| Crystal | Symmetry | Case | Method | Remark | Result |
|---|---|---|---|---|---|
| α-cristobalite SiO<sub>2</sub> cut along the (101) plane and hydroxylated to 4.9 Q³ Si–OH groups per nm² | - | etch step (*O)SiF(CH3)2 + H2O(g) → *OH + SiF(CH3)2(OH)(g) (H2O breaking the last Si-O back bond), simulation cell of 1.63 nm² | RPBE//r²SCAN+rVV10 | r2SCAN+rVV10 missed its lab check on barriers | activation barrier (from the adsorbed state) 1.55 eV; transition-state energy (relative to the separated reactants) 1.35 eV; reverse barrier (from the adsorbed products) 1.50 eV |
| Cl* on Si-terminated Mo<sub>3</sub>Si(110) with Br preadsorbed at a coverage of 7.4 nm⁻² | - | in-plane cell area 1.35 nm² | optB88-vdW//rev-vdW-DF2 | the same calculation in rev-vdW-DF2 missed its lab check on clean surfaces | adsorption energy (negative if bound) -2.37 eV; change in adsorption energy from the clean surface (positive if weaker) 0.94 eV |
| HZO | Pc | vacant O site paired with an Y-on-Hf substitution, polar orthorhombic phase, Hf and Zr in alternate (001) planes, charge 0, spin 1/2, on the O site with 2 Hf and 1 Zr at a mean 2.11 Å, about C1 symmetry, nucleus: Zr with 6 O at 2.03 to 2.22 Å, with the most spin | HSE06 | the isotropic part is numerically unsure by about 3 MHz; the isotropic part lacks core polarization | isotropic ⁹¹Zr hyperfine coupling a -81.0 MHz |
| HfO2 | Pca21 | Al on Hf's site next to Ti on Hf's site, charge 0, spin 1/2, about C1 symmetry | PBEsol on HSE06 geometries | a lower, rearranged state exists; the electron may be partly the host's own | net spin on all the Al atoms -0.01 electrons; net spin on all the Hf atoms -0.01 electrons; net spin on all the O atoms 1.02 electrons; net spin on all the Ti atoms 0.00 electrons |